{"compound": "Hg4TeS3", "space_group": "P-43m", "method": "DFT (LDA)", "formation energy from the elements [eV atom⁻¹]": -0.2}
{"compound": "RhAuPb4 intermetallic", "space_group": "I422, No. 97", "method": "PET-OMAD-S (machine-learned potential)", "formation energy from the elements [eV atom⁻¹]": 0.0}
{"compound": "indium aluminum phosphide (In4AlP5)", "space_group": "Imm2, No. 44", "method": "PET-OMAD-S (machine-learned potential)", "formation energy from the elements [eV atom⁻¹]": -0.3}
{"compound": "AuPdZn2 intermetallic", "space_group": "Fm-3m, No. 225", "method": "PET-OMat-S (machine-learned potential)", "formation energy from the elements [eV atom⁻¹]": -0.4}
{"compound": "wurtzite SZn", "lab value": "SZn (zinc blende, F-43m): formation enthalpy = -203 kJ/mol (298 K)", "method": "PET-OMAD-S+D3(BJ) (machine-learned potential)", "formation energy from the elements [eV atom⁻¹]": -0.9}
{"compound": "GeSb2Se4", "space_group": "R3m, No. 160", "system": "atomically thin sheet, 1-layer-thick film", "method": "PET-OMat-S (machine-learned potential)", "remark": "doubtful: it includes the strain energy of another functional's geometry", "formation energy from the elements [eV atom⁻¹]": -0.2}
{"compound": "Bi2Sb4Te9", "space_group": "P-3m1, No. 164", "method": "r2SCAN+D3(BJ)", "formation energy from the elements [eV atom⁻¹]": -0.2}
{"compound": "B3GaP2Sb2", "space_group": "Cmm2, No. 35", "method": "MS2", "formation energy from the elements [eV atom⁻¹]": 0.2}
{"compound": "K2PdCl4", "space_group": "P4/mmm", "lab value": "formation enthalpy = -1095 kJ/mol, or -1.621 eV/atom (298.15 K)", "method": "revPBE", "formation energy from the elements [eV atom⁻¹]": -1.5}
{"compound": "GaAl3N4", "space_group": "R-3m", "method": "DFT (PBE)", "formation energy from the elements [eV atom⁻¹]": -0.9}
{"compound": "CGe4Si5", "space_group": "Imm2, No. 44", "method": "PET-OMat-S (machine-learned potential)", "formation energy from the elements [eV atom⁻¹]": 0.1}
{"compound": "AsBe3La2P3", "space_group": "P-6m2, No. 187", "method": "AM05", "remark": "doubtful: it includes the strain energy of another functional's geometry", "formation energy from the elements [eV atom⁻¹]": -0.6}
{"compound": "GaIn5Se5Te", "system": "atomically thin sheet", "method": "DFT (PBEsol)", "formation energy from the elements [eV atom⁻¹]": -0.4}
{"compound": "Se7TeTi3Zr", "system": "atomically thin sheet", "method": "DFT (PBEsol)", "formation energy from the elements [eV atom⁻¹]": -1.1}
{"compound": "PdPtTe4", "space_group": "C2/m", "method": "SevenNet-l3i5 (machine-learned potential)", "formation energy from the elements [eV atom⁻¹]": -0.4}
{"compound": "zinc scandium gallium oxide (Zn2ScGa3O8)", "space_group": "R-3m, No. 166", "method": "DFT (PBE)", "formation energy from the elements [eV atom⁻¹]": -2.0}
{"compound": "GeMg6SiSn", "space_group": "Imm2, No. 44", "method": "MACE-MPA-0+D3(BJ) (machine-learned potential)", "formation energy from the elements [eV atom⁻¹]": -0.2}
{"compound": "Bi2GeTe4", "space_group": "R3m, No. 160", "system": "atomically thin sheet, 1-layer-thick film", "method": "PET-OMat-S (machine-learned potential)", "remark": "doubtful: it includes the strain energy of another functional's geometry", "formation energy from the elements [eV atom⁻¹]": -0.2}
{"compound": "Pb4SSe2Te", "space_group": "Cm, No. 8", "system": "atomically thin sheet, 1-layer-thick film", "method": "MACE-MPA-0 (machine-learned potential)", "remark": "doubtful: it includes the strain energy of another functional's geometry", "formation energy from the elements [eV atom⁻¹]": -0.4}
{"compound": "L10 NiPt", "space_group": "P4/mmm", "lab value": "Pt0.5Ni0.5 (alloy, Fm-3m): formation enthalpy = -9.264 kJ/mol (298 K, solid solution, from solid Pt and Ni)", "method": "SevenNet-l3i5 (machine-learned potential)", "formation energy from the elements [eV atom⁻¹]": -0.1}
{"compound": "K2MnV2O7", "space_group": "P-421m", "method": "LAK", "remark": "doubtful: it includes the strain energy of another functional's geometry", "formation energy from the elements [eV atom⁻¹]": -2.6}
{"compound": "zirconium titanium oxide (ZrTiO4)", "space_group": "I-4m2, No. 119", "lab value": "ZrTiO4 (Pbcn): formation enthalpy = -2024.1 kJ/mol (298 K)", "method": "SevenNet-0 (machine-learned potential)", "formation energy from the elements [eV atom⁻¹]": -3.2}
{"compound": "Cl4La3LuO4", "space_group": "I4mm, No. 107", "method": "DFT (PBE)", "formation energy from the elements [eV atom⁻¹]": -3.1}
{"compound": "tantalum niobium nitride (Ta5NbN3)", "space_group": "Cm, No. 8", "method": "DFT (PBE)", "formation energy from the elements [eV atom⁻¹]": -0.9}
{"compound": "SiTeZr", "space_group": "P4/nmm, No. 129", "method": "PET-OMAD-S (machine-learned potential)", "formation energy from the elements [eV atom⁻¹]": -0.9}
{"compound": "lithium niobium oxide (LiNbO3)", "space_group": "C2/c, No. 15", "lab value": "LiNbO3 (hexagonal, R3c): formation enthalpy = -1365.2 kJ/mol (298 K)", "method": "DFT (LDA)", "remark": "doubtful: it includes the strain energy of another functional's geometry", "formation energy from the elements [eV atom⁻¹]": -2.9}
{"compound": "GeO4Ti", "space_group": "Cmmm, No. 65", "method": "DFT (PBEsol)", "formation energy from the elements [eV atom⁻¹]": -2.4}
{"compound": "magnesium tin arsenide (Mg2Sn2As3)", "space_group": "R3m, No. 160", "method": "DFT (r2SCAN)", "remark": "doubtful: it includes the strain energy of another functional's geometry", "formation energy from the elements [eV atom⁻¹]": -0.3}
{"compound": "Cd3STe2", "space_group": "Cm, No. 8", "method": "DFT (PBE)", "formation energy from the elements [eV atom⁻¹]": -0.5}
{"compound": "calcium titanium oxide (CaTiO3)", "space_group": "Imma, No. 74", "lab value": "CaTiO3 (Pnma): formation enthalpy = -1660.6 kJ/mol (298 K)", "method": "DFT (LDA)", "remark": "doubtful: it includes the strain energy of another functional's geometry", "formation energy from the elements [eV atom⁻¹]": -3.5}
{"compound": "wurtzite CSi", "lab value": "CSi (phase not stated): formation enthalpy = -66.98 kJ/mol, or -0.3471 eV/atom (298 K)", "method": "DFT (PBEsol)", "formation energy from the elements [eV atom⁻¹]": -0.3}
{"compound": "O3PbSi", "space_group": "Cm, No. 8", "lab value": "O3PbSi (phase not stated): formation enthalpy = -1145.7 kJ/mol (298 K)", "method": "DFT (r2SCAN)", "remark": "doubtful: it includes the strain energy of another functional's geometry", "formation energy from the elements [eV atom⁻¹]": -2.0}